We ran r²SCAN+rVV10 on melt-quenched amorphous lanthanum scandium lutetium oxide (Sc/(La+Sc+Lu) = 0.35, Lu/(La+Sc+Lu) = 0.14) (remark: a learned potential made the glass) and found that its dens. is 5.905 g/cm3, its Young modulus is 100 GPa, its average number of nearest neighbors per cation is 6.09, its mean bond length ⟨d⟩ is 2.313 angstrom and its energy of formation ΔEf is -3.71 eV per atom. We ran r²SCAN+rVV10 on melt-quenched amorphous Zn₀.₅₈Ga₀.₂₂W₀.₂Ox (remark: a learned potential made the glass) and found that its dens. is 5.745 g/cm3, its Young modulus is 66.6 GPa, its average number of nearest neighbors per cation is 4.46, its mean bond length ⟨d⟩ is 1.929 angstrom and its energy of formation ΔEf is -1.87 eV per atom. When melt-quenched amorphous Si₀.₇₅P₀.₂₅Ox is calculated with r²SCAN+rVV10 (remark: a learned potential made the glass), the dens. is 2.261 g/cm3, the Young modulus is 57.1 GPa, the average number of nearest neighbors per cation is 4.02, the mean bond length ⟨d⟩ is 1.605 angstrom and the energy of formation ΔEf is -2.77 eV per atom. We ran r²SCAN+rVV10 on melt-quenched amorphous Hf₀.₅₂Nb₀.₂₈Ba₀.₂Ox (remark: a learned potential made the glass) and found that its dens. is 6.923 g/cm3, its Young modulus is 91.9 GPa, its average number of nearest neighbors per cation is 6.36, its mean bond length ⟨d⟩ is 2.244 angstrom and its energy of formation ΔEf is -3.42 eV per atom. When melt-quenched amorphous zirconium titanium oxide (Ti/(Zr+Ti) = 0.47) is calculated with r²SCAN+rVV10 (remark: a learned potential made the glass), the dens. is 4.728 g/cm3, the Young modulus is 130 GPa, the average number of nearest neighbors per cation is 6.11, the mean bond length ⟨d⟩ is 2.054 angstrom and the energy of formation ΔEf is -3.48 eV per atom. When melt-quenched amorphous Ge₀.₃Ga₀.₂₅Zn₀.₂₅W₀.₂Ox is calculated with r²SCAN+rVV10 (remark: a learned potential made the glass), the dens. is 5.213 g/cm3, the Young modulus is 61.5 GPa, the average number of nearest neighbors per cation is 4.49, the mean bond length ⟨d⟩ is 1.867 angstrom and the energy of formation ΔEf is -1.89 eV per atom. We ran r²SCAN+rVV10 on melt-quenched amorphous Si₀.₇₁B₀.₁₃Al₀.₀₈Ti₀.₀₈Ox (remark: a learned potential made the glass) and found that its dens. is 2.320 g/cm3, its Young modulus is 63.0 GPa, its average number of nearest neighbors per cation is 3.90, its mean bond length ⟨d⟩ is 1.624 angstrom and its energy of formation ΔEf is -2.94 eV per atom. We ran r²SCAN+rVV10 on melt-quenched amorphous Ge–Te–S (47 at.% Ge, 43 at.% Te and 10 at.% S) (remark: a learned potential made the glass) and found that its dens. is 5.279 g/cm3, its Young modulus is 30.2 GPa, its mean coordination number (MCN) is 2.95, its mean bond length ⟨d⟩ is 2.654 angstrom and its energy of formation ΔEf is 0.0171 eV per atom. When a-Co–B–C (62 at.% Co, 29 at.% B and 9 at.% C) is calculated with r²SCAN (remark: a learned potential made the glass), the dens. is 7.787 g/cm3, the mean bond length ⟨d⟩ is 2.296 angstrom and the energy of formation ΔEf is 0.0680 eV per atom. When a-Cu–Zr–Al (55 at.% Cu, 31 at.% Zr and 14 at.% Al) is calculated with r²SCAN (remark: a learned potential made the glass), the dens. is 7.089 g/cm3, the mean coordination number (MCN) is 12.1, the mean bond length ⟨d⟩ is 2.802 angstrom and the energy of formation ΔEf is -0.159 eV per atom. We ran r²SCAN+rVV10 on amorphous Si78Sr12Al10 oxide (remark: a learned potential made the glass) and found that its dens. is 2.626 g/cm3, its Young modulus is 69.1 GPa, its average number of nearest neighbors per cation is 4.34, its mean bond length ⟨d⟩ is 1.818 angstrom and its energy of formation ΔEf is -3.04 eV per atom. We ran r²SCAN+rVV10 on melt-quenched amorphous Si₀.₅Ca₀.₂₉B₀.₂₁Ox (remark: a learned potential made the glass) and found that its dens. is 2.461 g/cm3, its Young modulus is 51.4 GPa, its average number of nearest neighbors per cation is 4.39, its mean bond length ⟨d⟩ is 1.894 angstrom and its energy of formation ΔEf is -3.01 eV per atom. When melt-quenched amorphous Si₀.₅₄Mg₀.₄B₀.₀₆Ox is calculated with r²SCAN+rVV10 (remark: a learned potential made the glass), the dens. is 2.567 g/cm3, the Young modulus is 79.3 GPa, the average number of nearest neighbors per cation is 4.25, the mean bond length ⟨d⟩ is 1.799 angstrom and the energy of formation ΔEf is -2.94 eV per atom. When melt-quenched amorphous Hf₀.₅₆Lu₀.₃Ta₀.₁₄Ox is calculated with r²SCAN+rVV10 (remark: a learned potential made the glass), the dens. is 9.107 g/cm3, the Young modulus is 132 GPa, the average number of nearest neighbors per cation is 6.23, the mean bond length ⟨d⟩ is 2.127 angstrom and the energy of formation ΔEf is -3.64 eV per atom. When melt-quenched amorphous zirconium germanium oxide (Ge/(Zr+Ge) = 0.36) is calculated with r²SCAN+rVV10 (remark: a learned potential made the glass), the dens. is 4.995 g/cm3, the Young modulus is 109 GPa, the average number of nearest neighbors per cation is 5.80, the mean bond length ⟨d⟩ is 2.042 angstrom and the energy of formation ΔEf is -2.96 eV per atom. We ran r²SCAN+rVV10 on melt-quenched amorphous HfLuOx (Hf:Lu = 79:21) (remark: a learned potential made the glass) and found that its dens. is 9.338 g/cm3, its Young modulus is 136 GPa, its average number of nearest neighbors per cation is 6.34, its mean bond length ⟨d⟩ is 2.131 angstrom and its energy of formation ΔEf is -3.74 eV per atom. When amorphous Zn79Ga21 oxide is calculated with r²SCAN+rVV10 (remark: a learned potential made the glass), the dens. is 5.327 g/cm3, the Young modulus is 83.9 GPa, the average number of nearest neighbors per cation is 4.13, the mean bond length ⟨d⟩ is 1.957 angstrom and the energy of formation ΔEf is -1.64 eV per atom. When melt-quenched amorphous Ge–Te–S (18 at.% Ge, 14.8 at.% Te and 67.2 at.% S) is calculated with a learned potential, the dens. is 2.972 g/cm3, the number density of atoms is 33.48 atoms/nm³ and the average CN is 2.378. We ran a learned potential on amorphous Sb24Ge11.5Ga10S34.9Se19.6 and found that its dens. is 4.373 g/cm3, its number density of atoms is 36.98 atoms/nm³ and its average CN is 2.853. We ran r²SCAN+rVV10 on melt-quenched amorphous Si₀.₅₇B₀.₃₁Al₀.₁₂Ox (remark: a learned potential made the glass) and found that its dens. is 2.109 g/cm3, its Young modulus is 51.9 GPa, its average number of nearest neighbors per cation is 3.67, its mean bond length ⟨d⟩ is 1.570 angstrom and its energy of formation ΔEf is -2.85 eV per atom. We ran r²SCAN+rVV10 on amorphous Hf52Ti48 oxide (remark: a learned potential made the glass) and found that its dens. is 7.001 g/cm3, its Young modulus is 120 GPa, its average number of nearest neighbors per cation is 6.08, its mean bond length ⟨d⟩ is 2.033 angstrom and its energy of formation ΔEf is -3.51 eV per atom. When melt-quenched amorphous Si₀.₃₅Y₀.₂₉Ta₀.₂₄Al₀.₁₂Ox is calculated with a learned potential, the dens. is 4.641 g/cm3, the number density of atoms is 72.14 atoms/nm³ and the coordination number averaged over all cations is 5.207. We ran a learned potential on melt-quenched amorphous Mg₀.₆₅Al₀.₃₅Ox and found that its dens. is 2.927 g/cm3, its number density of atoms is 87.05 atoms/nm³ and its coordination number averaged over all cations is 4.591. When melt-quenched amorphous Si-Al-O-N (cation ratio Si:Al = 72:28, N/(N+O) = 0.65) is calculated with r²SCAN+rVV10 (remark: a learned potential made the glass), the dens. is 2.877 g/cm3, the Young modulus is 184 GPa, the average number of nearest neighbors per cation is 4.06, the mean bond length ⟨d⟩ is 1.751 angstrom and the energy of formation ΔEf is -1.73 eV per atom.